First-principles data

A N self-interstitial (N_{i}) in wurtzite aluminium nitride (charge -2, spin 1/2, about Cs symmetry, nucleus: Al with 5 N at 1.92 to 2.06 Å, 1.97 Å from the atom with the most spin) was studied in PBEsol on HSE06 geometries (remark: this charge is never the stable one; the isotropic part lacks core polarization), where its isotropic ²⁷Al HFCC equals 12.9 MHz and its axial hyperfine coupling constant b of ²⁷Al with A∥ = a + 2b equals 4.80 MHz.
An Al vacancy defect (Vac_{Al}) in theta-aluminum(III) oxide (charge -2, spin 1/2, on the Al site with 4 O at a mean 1.77 Å, about Cs symmetry, nucleus: Al with 6 O at 1.80 to 2.09 Å, part of the defect, 6.34 Å from the atom with the most spin) was studied in DD-PBE0 on HSE06 geometries (remark: the isotropic part lacks core polarization), where its isotropic ²⁷Al HFCC equals -0.03 MHz and its axial hyperfine coupling constant b of ²⁷Al with A∥ = a + 2b equals 0.07 MHz.